We ran r2SCAN meta-GGA on Cu6Zr5 [Cmmm] and found that its calculated band-gap energy is 0.00 eV.